Calculated properties

Within r2SCAN+rVV10, Ni at an interstitial site in zinc blende aluminum antimonide is found to have a distance between Ni and its nearest neighbor Al in the +1 charge state of 2.54 Å and a distance between Ni and its nearest neighbor Al in the -2 charge state of 2.29 Å.